| Compound | Symmetry | System | Method | Result |
|---|---|---|---|---|
| triclinic La6BiSb3Te2 | P-1 | - | r2SCAN | mean density of states in a window of roughly ±0.4 eV centred on E_F 0.379 states/eV per atom |
| tetragonal Mg2Ag2In (100) surface | P4/mbm | 7.5 Å film | r2SCAN+SOC | vacuum work function 3.85 eV |